formula & symmetry & system & functional & IP [eV] \\
\hline
Pb$_4$SnSe$_2$Te$_3$ & I4mm & (1 0 0) surface, 8.9 Å slab & WC & 4.5 \\